Calculated properties

gamma′-divanadium pentoxide, interstitial Cu (Cu_i)
functional: r2SCAN
binding energy (BE) of one additional Cu atom: 0.47 eV
volume occupied by a single inserted Cu atom: -1.5 Å3
total magnetic moment of the cell with one extra Cu atom relative to the pristine cell: 0.99 μ_B